Computed values

| crystal | space group | case | theory | HSE06 bandgap used in the calculation [eV] |
|---|---|---|---|---|
| Na3TeF | Pm-3m | temperature: 900, bands: hse06, carriers: electrons, doping: 19 | r²SCAN's bands fitted to HSE06's (without spin-orbit coupling) | 3.29 |
| CdBeSi2As4 | I-4 | temperature: 600, bands: hse06, carriers: holes, doping: 19 | r²SCAN's bands fitted to HSE06's (without spin-orbit coupling) | 1.80 |